Simulation summary

| Crystal | Symmetry | Case | Theory | Remark | Result | measured |
|---|---|---|---|---|---|---|
| NiAs-type SnCu | P63/mmc | (10-10) surface, 7.1 Å film | DFT (PBE) | - | work function 4.01 eV | - |
| LiCaAlF6 | P312 | - | PBE0@PBE | - | theoretical band-gap energy 10.93 eV | LiCaAlF6 (P-31c): optical gap = 10.7 eV (optical absorption edge) |
| MgHgI4 | P2_1/m | 2D slab, 2L | MS2 | doubtful | hole effective mass (harmonic mean over directions) 0.713 m_0 | - |
| Ti3CoPd2Ge3 | Amm2 | (110) surface, 5.3 Å film | DFT (r2SCAN) | - | work function 4.41 eV | - |
| AlSb | F-43m | neutral Al-on-Sb antisite, 32-atom cell, Al-rich | r²SCAN+D4 | doubtful: it includes the strain energy of another functional's geometry | formation enthalpy 2.30 eV | - |
| ThPdSn | F-43m | (110) surface, 14.2 Å film | rev-vdW-DF2 | - | ionization potential 3.69 eV | - |
| Ba2TiPbO6 | P4mm | - | DFT (PBE) | doubtful | static dielectric constant 40.7 | - |
| fluorite-type CoSi2 | - | (110) facet, 9.4 Å thick film | PET-MAD-S 1.6 (machine-learned potential) | - | surface energy per unit area 1.83 J m-2 | - |
| fluorite-type NiSi2 | - | - | DFT (r2SCAN) | - | N(E) within ~0.4 eV of E_F 0.270 states/eV per atom | - |
| CuSe2 | Pnnm | (100) facet, 7.5 Å thick film | DFT (PBE) | - | N(E) within ~0.2 eV of E_F 0.597 states/eV per atom | - |
| WMoSi4 | C2/m | (100) facet, 11.7 Å thick film | RPBE | - | work function 4.35 eV | - |
| MoSSe | Pnma | 2D slab, layer number N = 1 | CHGNet 0.3.0+D3(BJ) (machine-learned potential) | - | energy of cleavage 0.50 J m-2 | - |